Simulation summary

Compound & Case & Theory & Remark & Result \\
\hline
a-InGaZnO (In:Ga:Zn = 1:4:1) & O atom (of a hydroxyl; neighbours Ga at 1.93 Å (which has 5 O), In at 2.30 Å (6 O); H at 0.967 Å; 0.97 Å from the defect) at interstitial H (charge +1; as a hydroxyl; nearest metals Ga at 2.4 Å, In at 2.8 Å, Ga at 2.8 Å, Ga at 3.0 Å and In at 3.1 Å) & HSE06 on r²SCAN geometries & such values missed their lab check; a learned potential made the glass; the sign means little, as η is near 1 & ¹⁷O NMR quadrupolar coupling parameter C_Q 7.61 MHz; η (EFG) 0.77 \\
non-crystalline Ga-Zn oxide of metal composition Ga:Zn = 1:2 & O atom (bonded to 1 Ga and 3 Zn at 1.83 to 2.47 Å), non-defective cell, melt-quench realization 4 & LAK on r²SCAN geometries & such values missed their lab check; a learned potential made the glass & ¹⁷O NMR quadrupolar coupling parameter C_Q 4.24 MHz \\
a-InGaZnO (In:Ga:Zn = 5:1:3) & O atom (neighbours Ga at 1.88 Å (which has 3 O), In at 2.05 Å (5 O), In at 2.18 Å (6 O); 2.96 Å from the defect) at an O vacancy (charge 0; the missing O was bonded to 1 In, 1 Ga and 1 Zn; nearest metals Ga at 1.4 Å, Zn at 1.6 Å, In at 2.1 Å, Zn at 3.3 Å and Zn at 3.4 Å) & HSE06 on r²SCAN geometries & such values missed their lab check; a learned potential made the glass & ¹⁷O NMR quadrupolar coupling parameter C_Q 5.33 MHz; η (EFG) 0.48 \\
amorphous In-Ga-Zn oxide (In:Ga:Zn = 2:1:3) & O atom (bonded to 2 In and 2 Zn; to 1 In and 3 Zn without the defect; 2.90 Å from the defect) at interstitial H (charge -1; as H on metal; nearest metals Zn at 1.5 Å, Zn at 1.8 Å, Zn at 1.9 Å, Zn at 2.9 Å and Zn at 3.4 Å) & HSE06 on r²SCAN geometries & such values missed their lab check; a learned potential made the glass; usually not the lowest form at this charge; includes a lasting rearrangement of the glass & ¹⁷O NMR quadrupolar coupling parameter C_Q 2.33 MHz \\
non-crystalline In-Zn oxide of metal composition In:Zn = 2:1 & O atom (bonded to 1 In and 3 Zn; 3.06 Å from the defect) at an O vacancy holding one H (charge +1; as H on metal; the missing O was bonded to 1 In and 2 Zn; nearest metals Zn at 1.9 Å, In at 1.9 Å, Zn at 2.4 Å, In at 3.4 Å and In at 3.5 Å) & DFT-r2SCAN & such values missed their lab check; a learned potential made the glass & ¹⁷O NMR quadrupolar coupling parameter C_Q 1.67 MHz; η (EFG) 0.80 \\
a-InGaZnO (In:Ga:Zn = 5:1:6) & O atom (bonded to 1 In and 3 Zn at 1.98 to 2.11 Å), non-defective cell, melt-quench realization 6 & LAK on r²SCAN geometries & such values missed their lab check; a learned potential made the glass & ¹⁷O NMR quadrupolar coupling parameter C_Q -2.95 MHz \\
non-crystalline In-Ga oxide of metal composition In:Ga = 1:5 & O atom (bonded to 3 Ga at 1.85 to 1.93 Å), non-defective cell, melt-quench realization 4 & LAK on r²SCAN geometries & such values missed their lab check; a learned potential made the glass & ¹⁷O NMR quadrupolar coupling parameter C_Q 6.53 MHz \\
non-crystalline In-Ga oxide of metal composition In:Ga = 2:1 & O atom (bonded to 2 In and 1 Ga; 3.37 Å from the defect) at an O vacancy holding two H (charge 0; as two H on metals; the missing O was bonded to 2 In and 2 Ga; nearest metals Ga at 2.0 Å, Ga at 2.0 Å, In at 2.6 Å, In at 2.6 Å and Ga at 3.5 Å) & DFT-r2SCAN & such values missed their lab check; a learned potential made the glass & ¹⁷O NMR quadrupolar coupling parameter C_Q 4.98 MHz; η (EFG) 0.06 \\